Calculated properties

When tetragonal copper silver selenide (AgCuSe) in P4/nmm, #129 (uniaxial ε_[110] = +1.5%, ε⊥ = 0) is calculated with vdW-DF-C09 (remark: doubtful), the N(E) within ~0.2 eV of EF is 0.085 states/eV per atom. We ran RPBE on WC-type NbN in P-6m2 (-3% biaxial strain in the (0001) plane) and found that its N(E) within ~0.2 eV of EF is 0.091 states/eV per atom, its strain-induced change in total energy is 47.26 meV per atom and its average in-plane normal stress (+ tensile, − compressive) is -23.87 GPa.